Calculated properties

We ran r²SCAN+rVV10 on the reaction ZnEt* → Zn* + Et* (further dissociation; following ZnEt2 → ZnEt* + Et*; the grafted Zn is bonded to one N of the surface) on bare TiN(100) surface (surface supercell of 1.16 nm²) (remark: not checked against measurements) and found that its reaction barrier referenced to the starting point of the path is 0.09 eV and its reverse barrier height E_b,rev is 0.06 eV. We ran PBEsol on HSE06 geometries on a palladium-for-hafnium substitution (Pd_Hf) in m-HfO2 (charge +1, spin 1/2, about C1 symmetry, nucleus: Hf with 7 O at 2.03 to 2.33 Å, 2.33 Å from the atom with the most spin) (remark: hardly checked against measurements for such a metal; the isotropic part lacks core polarization) and found that its A_iso(¹⁷⁷Hf) is -9.82 MHz and its axial part (A∥ − A_iso)/2 of the ¹⁷⁷Hf hyperfine tensor is -0.34 MHz. When the etch step (*O)3Si(OCH3) + HF(g) + HF(g) → (*O)2SiF(OCH3) + *OH + HF(g) (HF breaking the Si-O back bond, with a second HF as the proton's relay) on α-cristobalite SiO2(101) with 4.9 OCH3 per nm² (1.63 nm² cell) is calculated with HSE06-D3(BJ)//r²SCAN+rVV10 (remark: not checked against measurements; a better way to the gas may need less), the desorption energy of the gas-phase product is 0.36 eV. We ran PBEsol on r²SCAN geometries on a recoil event initiated on the nitrogen sublattice of GaN [No. 186] (wurtzite-type, 192-atom supercell at 0 K, one trajectory with recoil energy 29.7 eV, recoil atom 4-fold coordinated by Ga, moving toward one bonding partner ~3° off their bond axis, 3° from head-on with a bonding partner, polar angle 71° from c, Ga atom 1.9 Å along the launch line and 0.1 Å off it) (remark: not checked against measurements) and found that its trajectory maximum of E_pot − E_pot(perfect crystal) is 24.64 eV. When the band of the bend of GeH bonded to three Si (4 modes per cell) at the reacting site before the step H* + H* → H2(g) (at two top atoms that face each other across a trough (Ge-H and Ge-H)) on hydrogen-covered silicon (110) (simulation cell of 1.3 nm²) is calculated with PBEsol, the intensity-weighted mean harmonic frequency is 548 cm⁻¹. When Si-site Al impurity at the basal 90° Shockley partial dislocation with C core in SiC [No. 186] (4H polytype, Burgers vector 1/3⟨1-100⟩, line along ⟨11-20⟩, glide plane (0001), core structure: glide set, with the single-period reconstruction, one defect per 12.3 Å of line) is calculated with HSE06 on r²SCAN geometries (remark: not checked against measurements), the stable q (core site, E_F − E_V = E_g/2) is -1 e, the most stable charge state in the bulk with the Fermi level at mid-gap is -1 e and the charge transition level ε(0/-1) at the dislocation core, relative to the bulk VBM is 0.74 eV. When gaseous AlCl (name: aluminium monochloride) is calculated with binary-encounter-Bethe (BEB) theory on G0W0 levels//ωB97X-D3(BJ) (remark: not checked against measurements), the Maxwell-averaged electron ionisation rate coefficient ⟨σv⟩ at T_e = 2 eV is 3.7e-16 m³/s, the Maxwell-averaged electron ionisation rate coefficient ⟨σv⟩ at T_e = 3 eV is 2.6e-15 m³/s, the Maxwell-averaged electron ionisation rate coefficient ⟨σv⟩ at T_e = 5 eV is 1.5e-14 m³/s and the Maxwell-averaged electron ionisation rate coefficient ⟨σv⟩ at T_e = 10 eV is 6.4e-14 m³/s. We ran r2SCAN on a chlorine-for-oxygen substitution (Cl_O) in monoclinic ZrO2 (3-coordinate O site, mean O–Zr bond length 2.09 Å, spin-only moments 0 μB (charge +3) and 1 μB (charge +2), charge +2 in a higher-lying local minimum) (remark: it has rearranged away from the named sites; the same atoms are lower as another defect; one charge is never the lowest (negative U); one charge would lose its carrier to a band; the host also self-traps holes; such energies were too low in their lab check) and found that its optical ionization energy (vertical) for hole detrapping from charge +3 is 3.11 eV. We ran ωB97M-V//r²SCAN+rVV10 on the ligand transfer O* + PF5 → O-PF4* + F*, which hands F to a top Zn atom (originally bonded to 3 O) on bare (10-10) face of hexagonal wurtzite ZnO (cell area 1.34 nm²) (remark: not checked against measurements) and found that its E_a from the adsorbed state is 0.48 eV, its energy of the transition state relative to the isolated reactants is -1.66 eV and its transition-state energy relative to the final state, E_TS − E_FS is 0.38 eV. We ran HSE06 at r²SCAN's lattice on the scandium-silicon pair (Sc_Al–Si_Al) in AlN (charge state -1, C1 symmetry) and found that its ⟨d(Si–N)⟩ over 3 N neighbors of the defect Si is 1.801 Å. We ran HSE06 on the carbon-tungsten pair (C_O–W_Hf) in ordered Hf0.5Zr0.5O2 [No. 7] (polar orthorhombic phase, Hf and Zr in alternate (001) planes, charge -1, spin 1/2, on the O site with 1 Hf and 2 Zr at a mean 2.11 Å, about C1 symmetry, nucleus: Hf with 7 O at 2.03 to 2.28 Å, 3.75 Å from the atom with the most spin) (remark: hardly checked against measurements for such a metal; the isotropic part lacks core polarization) and found that its A_iso(¹⁷⁷Hf) is 2.54 MHz and its axial part (A∥ − A_iso)/2 of the ¹⁷⁷Hf hyperfine tensor is 0.36 MHz. We ran r2SCAN on F in hcp Ru at the symmetric tilt grain boundary with boundary plane (20-21) and rotation axis [1-210] (Γ = 1/0.72 atoms/nm²) (remark: not checked against measurements; the host has moments that may be an artifact) and found that its ΔE_seg,FS from substitutional bulk Ru, solute in as-cleaved position, negative if bound is -4.50 eV. When the fluorine-hafnium pair (F_O–Hf_Al) in alpha-Al2O3 [No. 167] (most stable geometry for each charge state) is calculated with HSE06 (remark: not checked against measurements), the relaxation volume ΔV_rel of the 0 charge state is 18.2 Å3, the formation energy sensitivity to equibiaxial tensile strain in the (001) plane for the defect with charge 0, ∂E_form/∂ε is -537 meV/%, the strain sensitivity of the defect formation energy under [100] uniaxial tensile stress, signed minimum over orientations (q = 0) is -198 meV/% and the strain derivative of the defect formation energy for uniaxial stress along [100] (tensile strain positive), charge state 0, maximum over defect orientations is -171 meV/%. We ran one-shot HSE06 on r²SCAN+rVV10 orbitals and geometries on a free-standing Hf0.5Zr0.5O2 slab (parent phase: monoclinic P21/c, orientation: (001), cation layers: 6) (Hf and Zr alternating by plane, 2×1 in-plane cell, bare surfaces, substitutional Sr on Hf (1) and O vacancies (1) per 53 Å² cell, dopants in the middle of the film) (remark: not checked against measurements; the k-mesh can miss a band edge) and found that its ionization energy of the face with the higher pre-doping vacuum level is 8.04 eV, its ionization potential, face with the lower vacuum level before doping is 8.12 eV, its electron affinity of the surface that had the higher vacuum level before doping is 3.29 eV, its electron affinity at the face with the lower pre-doping vacuum level is 3.38 eV and its calculated E_g (counting any surface states) is 4.75 eV. When the ligand transfer F* + SiFCl3 → Cl* + SiF2Cl2, which hands Cl to a top La atom (originally bonded to 9 F) on (0001) LaF3 surface (cell area 1.33 nm²) is calculated with rev-vdW-DF2//r²SCAN+rVV10 (remark: not checked against measurements), the energy of the lowest-energy bound state located relative to the separated reactants is -1.07 eV. When an O atom (bonded to 1 In and 3 Zn; 3.55 Å from the defect) at interstitial H (charge -1; as H on metal; nearest metals Zn at 1.7 Å, In at 1.9 Å, In at 2.8 Å, Zn at 2.8 Å and Zn at 2.9 Å) in a-InZnO (In:Zn = 1:5) is calculated with LAK on r²SCAN geometries (remark: such values missed their lab check; a learned potential made the glass; usually not the lowest form at this charge), the C_Q (e²qQ/h) of ¹⁷O is 1.04 MHz. We ran harmonic transition-state theory on RPBE//rev-vdW-DF2 on NH3* → NH2* + H* on EtCp-precovered Mo(110) (2.3 EtCp/nm²) (A = 1.75 nm²) (remark: the reactant is unbound in this method, so this means little) and found that its log10 k_f(200 °C) in s⁻¹ is 8.3, its log10 k_f(300 °C) in s⁻¹ is 9.1 and its log10 k_f(400 °C) in s⁻¹ is 9.7. When the band of the Hf-O stretch of OH bonded to Hf and La (one mode per cell) at the reacting site after the step O-H* + O-HfCl3* → (O)2HfCl2* + HCl (earlier: HfCl4 binds at O-H and loses Cl as HCl) on hydroxylated hexagonal La2O3(0001) with 10.0 × 10¹⁴ OH per cm² (simulation cell of 1.2 nm²) is calculated with PBEsol (remark: not checked against measurements; one of several forms of this termination; the product may have lower forms), the infrared band strength per cell for out-of-plane polarisation is 4.7 km/mol. We ran HSE06 on r²SCAN geometries on an O atom (bonded to 2 In and 1 Ga; 2.55 Å from the defect) at interstitial H (charge -1; as H on metal; nearest metals Ga at 1.9 Å, Ga at 2.0 Å, In at 2.0 Å, Zn at 2.6 Å and In at 3.3 Å) in amorphous oxide with a metal composition of In:Ga:Zn = 2:3:1 (remark: such values missed their lab check; a learned potential made the glass; usually not the lowest form at this charge) and found that its C_Q (e²qQ/h) of ¹⁷O is 4.10 MHz. We ran HSE06 on r²SCAN geometries on an In atom (neighbours O at 2.01, 2.07, 2.08 and 2.13 Å; nearest metal In at 3.42 Å; 2.41 Å from the defect) at an O vacancy (charge +2; the missing O was bonded to 4 In; nearest metals In at 2.4 Å, In at 2.4 Å, In at 2.6 Å, In at 2.7 Å and In at 3.6 Å) in a-InZnO (In:Zn = 5:1) (remark: such values missed their lab check, which had only other elements; a learned potential made the glass) and found that its ¹¹⁵In NMR quadrupolar coupling parameter C_Q is -272 MHz and its η_Q is 0.80. When 2H-MoTe2 (P63/mmc) with Ti on 4.17% of the Mo sites (5.4×10²⁰ cm⁻³) (bulk layered crystal, periodic array of neutral dopants, at the undoped r2SCAN+rVV10 lattice, site symmetry mm2, no spin-orbit coupling) is calculated with LAK on r²SCAN+rVV10 geometries (remark: not checked against measurements; another form is close in energy, and other methods may prefer it), the fraction of the conduction band edge state on titanium is 1.5 % and the CBM spin splitting (minority − majority) is 0.069 eV. When a neutral Si atom on As's site in clean (110) face of AlAs (surface supercell of 1.36 nm²) is calculated with HSE06-D3(BJ)//r²SCAN+rVV10 (remark: r2SCAN+rVV10 missed its lab check; includes a rearrangement of the surface), the segregation energy from the sixth atomic layer to the second atomic layer, negative if favourable is -0.35 eV. We ran LAK on r²SCAN geometries on an O atom (neighbours Ga at 1.84 Å (which has 4 O), Ga at 1.91 Å (4 O), Ga at 2.01 Å (3 O); 2.95 Å from the defect) at an O vacancy (charge 0; the missing O was bonded to 3 Ga; nearest metals Ga at 1.4 Å, Ga at 1.5 Å, Ga at 2.3 Å, Ga at 3.3 Å and Ga at 3.3 Å) in Ga2O3 with an amorphous structure (remark: such values missed their lab check; a learned potential made the glass) and found that its C_Q (e²qQ/h) of ¹⁷O is 5.70 MHz and its η_Q is 0.51. When a silicon-for-tellurium substitution (Si_Te) in rhombohedral Bi2Te3 (Wyckoff 6c, local environment 3 × Bi and 2 × Te, avg. neighbor distance 3.36 Å) is calculated with r²SCAN+rVV10 with HSE06 band edges (remark: a further charge may be stable; this method missed its lab check), the lowest stable defect charge state is -2 e.